Calculated properties

Q: What does ωB97M-V//PBE0-D3(BJ) give for the gas-phase reaction Cu(NEtMe) → CuH + MeN=CHMe (remark: not checked against measurements)?
A: The single-step barrier height in enthalpy at 298 K is 130.5 kJ mol⁻¹, the GTS − G_reactants at 298 K and 1 bar, single step is 131 kJ mol⁻¹, the GTS − G_reactants at 500 K and 1 bar, single step is 132 kJ mol⁻¹ and the GTS − G_reactants at 700 K and 1 bar, single step is 132 kJ mol⁻¹.

Task: estimate the r2SCAN meta-GGA result for wurtzite AlN doped with 16.7% Sc on the cation sites ((0001) film at +2% biaxial strain, one quasi-random Al40Sc8N48 cell) (remark: not checked against measurements).
Answer: ε⊥(0) relative to c at fixed strain 8.98 and ε∥(0) for E ∥ c at fixed strain 11.92

Task: estimate the DD-PBE0 on HSE06 geometries result for a complex of an arsenic substitutional and a fluorine interstitial (As_Si–Fᵢ) in silicon (charge +1, spin 1/2, about Cs symmetry, nucleus: Si with 4 Si at 2.32 to 2.35 Å, 2.32 Å from the atom with the most spin, mean of 2 alike) (remark: this charge is never the stable one; probably depends on the cell's size).
Answer: net spin within the atom's Voronoi cell 0.037 electrons

Task: estimate the HSE06 hybrid DFT result for an O vacancy near the interface of Hf₀.₅Zr₀.₅O₂/SiO₂ on Si(001) (1.8 Å into the amorphous Hf0.5Zr0.5O2 from interface 3, the second interface of SiO2 with Hf0.5Zr0.5O2, at a site bonded to 1 Hf + 1 Si, Fermi level at the VBM of Si, against O2 molecules) (remark: one site in one model; not converged with the cell's size; a lower structure may be missing; not checked against measurements).
Answer: defect formation energy E_f for q = +2 6.38 eV

Q: What does r2SCAN ΔSCF give for interstitial H in bixbyite In2O3 (space group Ia-3) (charge +1, atom: In with 6 O at 2.08 to 2.68 Å, 3.7 Å from the defect) (remark: such values missed their lab check, which had only other elements)?
A: The In 3d BE shift referenced to the same crystallographic site in the pristine host is 0.64 eV, the In 3d binding energy minus its site-averaged value in the defect-free lattice is 0.65 eV, the initial-state In 3d binding-energy shift with respect to the corresponding site in the pristine crystal is 0.65 eV and the core-hole screening component of the indium 3d XPS chemical shift vs. the same crystallographic site in the defect-free crystal is -0.01 eV.

Q: What does r2SCAN+rVV10 give for a free-standing (110) film of 4 cation layers cut from non-polar orthorhombic (Pbcn) ZrO2 (indexed on a 5.0 × 5.6 × 5.2 Å cell, with 3 H2O taken up on each face per 39 Å² cell) (remark: not checked against measurements; the Pbcn crystal isn't quite a minimum; it may have no barrier to the lower form; only metastable)?
A: The longitudinal surface stress along the 5.18 Å edge of the surface cell (negative if compressive) is 3.06 N/m, the transverse surface stress (90° to the 5.18 Å cell axis, tensile > 0) is 3.98 N/m and the absolute shear surface stress along the 5.18 Å lattice vector is 2.26 N/m.

Q: What does GGA-PBEsol give for a hydrogen interstitial (Hᵢ) in cubic boron nitride (in the lowest form on its migration path) (remark: not checked against measurements)?
A: The relaxation volume in charge state -1 with the Fermi level at the valence band maximum is 4.3 Å³ and the relaxation volume ΔV_rel of the -1 charge state, Fermi energy at the conduction band edge is 3.8 Å³.

Q: What does HISS give for an antimony-on-nitrogen substitution (Sb_N) in β-silicon nitride (on the N site with 3 Si neighbours at a mean 1.74 Å, net spin 0 μB at charge +4 and 1 μB at charge +3) (remark: it has rearranged away from the named sites; an unsure charge correction; this method missed its lab check)?
A: The (+4/+3) thermodynamic transition level above the valence band edge is 0.42 eV and the (+4/+3) thermodynamic transition level below the conduction band edge is 6.20 eV.

Task: estimate the binary-encounter-Bethe (BEB) theory on Hartree-Fock orbitals with an ωB97M-V threshold result for gaseous NFBr2 (name: dibromofluoroamine) (remark: not checked against measurements).
Answer: k_ion (Maxwellian electrons, kBT = 2 eV) 2e-16 m³/s, k_ion (Maxwellian electrons, kBT = 3 eV) 1.8e-15 m³/s, k_ion (Maxwellian electrons, kBT = 5 eV) 1.3e-14 m³/s and k_ion (Maxwellian electrons, kBT = 10 eV) 6.6e-14 m³/s

Q: What does harmonic transition-state theory on optB88-vdW//rev-vdW-DF2 give for the surface reaction SiCl₃CH₂CHCH₂_ads → CH₂CHCH₂_ads + SiCl₃_ads on NiSi₂(111), Si termination (remark: the same calculation in rev-vdW-DF2 missed its lab check on barriers)?
A: The log10(kf/s⁻¹) at 200 °C is -1.3, the log10(kf/s⁻¹) at 300 °C is 1.3, the log10(kf/s⁻¹) at 400 °C is 3.2, the log₁₀(k_−1/s⁻¹), reverse step, per site with θ = 1 for each reacting adsorbate, T = 300 °C is -2.1 and the log10 γ at 300 °C, γ = reaction probability per gas-surface collision is -7.3.

Task: estimate the r2SCAN+rVV10 result for one He atom in hydrogenated a-SiCN containing 39 atom % H (Si₃₆N₂₂C₂₈H₅₄ supercell) (at one cell's lowest site, centred 2.82 Å from the nearest atom of the undisturbed glass, closest contact He to H 2.82 Å) (remark: not checked against measurements; the glass is a bond-switching model).
Answer: ΔE_sol (free gas → dissolved state, negative if exothermic) -0.03 eV and zero-point energy (ZPE) contribution to the energy of solution 0.01 eV

Task: estimate the r2SCAN meta-GGA result for a Ga atom (neighbours O at 1.83, 1.84 and 1.88 Å; H at 1.58 Å; nearest metal Ga at 2.97 Å; 1.58 Å from the defect) at an O vacancy holding one H (charge 0; as H on metal; the missing O was bonded to 2 In and 1 Ga; nearest metals Ga at 1.8 Å, In at 2.3 Å, In at 2.6 Å, In at 3.7 Å and In at 3.7 Å) in amorphous In-Ga oxide (In:Ga = 1:1) (remark: not checked against measurements; a learned potential made the glass; it may ionize in a larger cell; this method's Ga and In couplings were 30 to 70% too small in two measured radicals; the isotropic part lacks core polarization; this form is never the stable one in HSE06).
Answer: isotropic average Tr(A)/3 of the ⁶⁹Ga hyperfine tensor 178 MHz, ⁶⁹Ga principal HFCC (smallest in magnitude) 171 MHz, intermediate-magnitude principal value of the ⁶⁹Ga hyperfine tensor 171 MHz and largest-magnitude principal value of the ⁶⁹Ga hyperfine tensor 194 MHz